{"compound": "ordered Mg0.5Zn0.5TiPd2", "space_group": "R-3m, No. 166", "method": "DFT-r2SCAN", "imaginary part of the interband dielectric function at 3 eV": 11, "imaginary part of the interband dielectric function at 5 eV": 6.7}
{"compound": "Al1 Ca1 Ir1 Zn1", "space_group": "Amm2, No. 38", "method": "DFT-r2SCAN", "5d-projected electron count per Ir site in the occupied bands": 8.6, "normalized first moment of the occupied Ir 5d projected density of states about E_F [eV]": -2.62, "3d-projected electron count per Zn site in the occupied bands": 10, "normalized first moment of the occupied Zn 3d projected density of states about E_F [eV]": -7.23, "3p-projected electron count per Al site in the occupied bands": 2.5, "normalized first moment of the occupied Al 3p projected density of states about E_F [eV]": -3.13}
{"compound": "Bi2 La4 N2 Se1", "space_group": "C2/m, No. 12", "method": "r2SCAN+rVV10", "ρλ along the worst axis [×10⁻¹⁶ Ω m²]": 299}
{"compound": "F6 Hg1 P1 Tl1", "space_group": "Cm, No. 8", "method": "r2SCAN+rVV10", "m_e*[010] [m_0]": 0.46, "electron effective mass at 2° from the normal to the bc plane [m_0]": 0.50, "effective electron mass at 2° to the c direction [m_0]": 1.3}